Calculated properties

- Hf2Ti3Si4 (P21/c): PET-OMat-S (machine-learned potential) formation energy from the elements -0.87 eV atom⁻¹
- CaYPd₈B₂ (P-31m, #162): OFR2 D(E) averaged from about 0.4 eV below to about 0.4 eV above EF 0.304 states/eV per atom
- ordered CdGa₄Sb₄Te₀.₅S₀.₅ (Pm, #6): r2SCANh (remark: doubtful: it includes the strain energy of another functional's geometry) mixing enthalpy with respect to R3m CdGa₄Sb₄S and R3m CdGa₄Sb₄Te -0.448 meV/atom
- Sc₂Zn₂O₅ (10-10) (P-3m1, #164), thickness t = 11.0 Å: r²SCAN mean nearest-neighbour distance 2.008 angstrom, slab thickness d between the centres of the outermost atoms 10.08 angstrom, minimum atomic pair distance r_min 1.923 angstrom
- Rb2NiAs2 (Cmcm), neutral Rb vacancy (16-fold site), 30-atom cell: HSE06 (remark: doubtful) theoretical largest gap near EF 1.371 eV
- CaGaI3 (C2/m): r²SCAN formation energy from the elements -1.36 eV atom⁻¹
- NbPtGe (001) (Pnma, #62), thickness t = 11.2 Å: GGA-PBEsol E_vac − EF 4.51 eV
- fluorite-type nickel disilicide (311), thickness t = 4.9 Å: HSE06 E_vac − EF 4.84 eV; vs observed: NiSi2 (Fm-3m): work function = 5.03 eV